Simulation summary

Formula; Space group; Case; Functional; Remark; Result
CoAgSn2; Pmn21; (010) facet, 20.7 Å slab; r²SCAN; doubtful: it includes the strain energy of another functional's geometry; surface formation energy 0.65 J/m^2
Ir2SbAsS2; P21; (001) facet, 17.7 Å slab; r²SCAN; -; E_vac − E_VBM 5.13 eV